Calculated properties

formula & symmetry & system & theory & remark & top optical phonon [cm-1] \\
\hline
AlCa$_2$SbO$_6$ & No. 12 & - & GGA-PBEsol & without LO-TO splitting & 773 \\
Cu$_2$TiPt & No. 65 & - & EAM (force field) & doubtful: it relaxed to a cell whose proportions differ from the given one's by over 8%; without LO-TO splitting & 322 \\
Cu$_5$Co & No. 65 & - & EAM (force field) & without LO-TO splitting & 285 \\
Nb$_2$TaP$_5$ & No. 36 & - & PET-OMat-S (machine-learned potential) & without LO-TO splitting & 451 \\
Li2TiN2 & P-3m1 & +2.4% uniaxial strain along [1-100], other dimensions held & GGA-PBEsol & without LO-TO splitting & 672 \\
ordered CuIn$_{0.5}$Ga$_{0.5}$ & No. 123 & - & HSE & without LO-TO splitting & 151 \\
AgH4MoNSe4 & I-4 & - & HSE06+D3 & without LO-TO splitting & 3403 \\
Cu$_8$Co & No. 139 & - & EAM (force field) & without LO-TO splitting & 246 \\
D022 Ni$_3$Ta & - & -3.6% equibiaxial strain in (001) & HISS & without LO-TO splitting & 309 \\
CoTaGe & No. 129 & - & HSE & without LO-TO splitting & 335 \\
cadmium chloride & No. 156 & - & rVV10 & without LO-TO splitting & 232 \\
orthorhombic cesium lead bromide & - & -0.8% [010] uniaxial strain & GGA-PBEsol & without LO-TO splitting & 146 \\
BeHgCd2S4 & R3m, No. 160 & at the lattice parameters of BeHgZn2S4 & r²SCAN & without LO-TO splitting & 687 \\
Ga$_2$InAlS$_4$Se$_2$ & No. 1 & +0.8% [010] uniaxial strain & r²SCAN & without LO-TO splitting & 430 \\
epsilon-SnCu$_3$ & No. 59 & +1.6% equibiaxial strain in (001) & SevenNet-l3i5 (machine-learned potential) & without LO-TO splitting & 202 \\
AgAu$_3$ & No. 25 & P = 1.5 GPa & EAM (force field) & without LO-TO splitting & 155 \\
NiAs-type CuSn & No. 194 & -1% equibiaxial strain in (0001) & HSE & without LO-TO splitting & 223 \\
MoBaSbO$_6$ & No. 149 & - & GGA-PBEsol & without LO-TO splitting & 681 \\
ordered Cd$_{0.25}$Hg$_{0.75}$Te & No. 115 & - & PBEsol+D3(BJ) & without LO-TO splitting & 156 \\
As$_2$SnSe$_5$ & No. 1 & - & r²SCAN+D3(BJ) & without LO-TO splitting & 277 \\
Tl2HgSiSe4 & I-42m & +3.6% shear strain between [110] and [001] & HSE & without LO-TO splitting & 409 \\
Si$_3$Ge$_2$Sn & No. 119 & P = 1 GPa & r²SCAN & without LO-TO splitting & 467 \\
B$_4$P$_2$AsSb & No. 160 & - & PET-OMat-S (machine-learned potential) & without LO-TO splitting & 770 \\
ZnCuScMg & No. 216 & - & optPBE-vdW & without LO-TO splitting & 249 \\
CoFe$_2$ & No. 164 & -1.5% equibiaxial strain in (0001) & PET-OMat-S (machine-learned potential) & without LO-TO splitting & 289 \\
ZnCuSr$_2$O$_4$ & No. 123 & - & GGA-PBEsol & without LO-TO splitting & 749 \\
NaPS$_2$ & No. 15 & - & r²SCAN & without LO-TO splitting & 478 \\
CdSrCs$_2$Cl$_6$ & No. 225 & +1.6% equibiaxial strain in (110) & GGA-PBEsol & without LO-TO splitting & 276 \\
SnSSe & No. 11 & - & rev-vdW-DF2 & without LO-TO splitting & 285 \\
GaInScY & No. 216 & - & GGA-PBEsol & without LO-TO splitting & 181 \\
NiFe$_2$Mn & No. 166 & - & r²SCAN & without LO-TO splitting & 282 \\
Pt2AgGa & I4/mmm & - & r²SCAN & without LO-TO splitting & 203 \\